First-principles data

H/Al3Ti(110) (adatom, Al-terminated surface, preadsorbed C at 11.4 nm⁻²), A = 1.4 nm² / rev-vdW-DF2 (remark: the surface itself rearranges; may include a further rebuilding of the surface) / shortest bond from adsorbate H to surface Al 1.77 Å